First-principles data

Q: What does r2SCAN ΔSCF on r2SCAN+rVV10 geometries give for a surface Mg atom (bonded to 3 O, and to F of the adsorbate; 0.6 Å above the adsorbate-free surface's top heavy atom) beside reacted XeF2 (split into Xe (with no bond to the surface) and 2 × F (on Mg)) on clean (100)-oriented MgO surface (coverage 0.71 per nm²) (remark: its lab check passed, but had no case like this; its calibration, in a metal, may not carry over; other products may be lower)?
A: The Mg 2p3/2 BE (vs. E_vac of the adsorbate-free surface, one-point calibration to experiment) is 54.37 eV.

Task: estimate the PBEsol ΔSCF on r2SCAN+rVV10 geometries result for a Mg atom (bonded to 2 C, and to 2 Ru and 2 Al of the surface) of intact adsorbed MgCp2 on clean (110)-oriented RuAl surface (coverage 1.00 per nm²) (remark: its lab check passed, but had no case like this; partly dissociated, with a bond stretched by over 18%; its calibration, in a metal, may not carry over; at best metastable, as a reacted form is lower).
Answer: Mg 2p3/2 core-level binding energy relative to EF (calibrated against one experimental peak) 49.79 eV